optB86b-vdW run on NaScHf2O6 (I-42m), at 8 GPa (remark: doubtful) finished: electron effective mass = 3.93 electron masses
DFT-r2SCAN run on α-AlH3 finished: electron effective mass = 0.33 electron masses
r²SCAN+rVV10 run on ordered Ba0.5Sr0.5ZnOS (Amm2), -2.25% biaxial strain in the (001) plane, other dimensions held finished: electron effective mass = 0.42 electron masses
DFT-PBE run on ordered In0.75Ga0.25P (Cm), +1.5% biaxial strain in the (001) plane, other dimensions held finished: electron effective mass = 0.04 electron masses
RPBE+D3 run on Li3PS4 (I-42m), -2% uniaxial strain along [110] (remark: doubtful) finished: electron effective mass = 1.15 electron masses
PBE+SOC run on GeTeO4 (Cmmm), at 10 GPa finished: electron effective mass = 0.79 electron masses
revPBE run on Cs2Ge2Cl3Br3 (Cm), +0.75% shear strain between [001] and [010] (remark: doubtful: the gap is so narrow that the bands may be inverted) finished: electron effective mass = 0.11 electron masses
BLYP run on Ca2PbO4 (Pbam) finished: electron effective mass = 0.39 electron masses
rev-vdW-DF2 run on ordered Sn0.5Ge0.5O (Cm) finished: electron effective mass = 0.35 electron masses
DFT-PBEsol run on PbZrO3 (P4mm) finished: electron effective mass = 0.33 electron masses
DFT-PBEsol run on In2Ga2Al3P7 (I-4m2) (remark: doubtful) finished: electron effective mass = 0.35 electron masses
r²SCAN+rVV10 run on Na2TaNbO6 (R3) finished: electron effective mass = 0.80 electron masses